DFT results

formula, theory, ΔEv (film relative to the substrate) [eV], ΔEc (film relative to the substrate) [eV]
α-SeO2 (100) with a β-TeO3 (0001) overlayer, r2SCAN+rVV10 with HSE06 band edges, -2.18, -4.05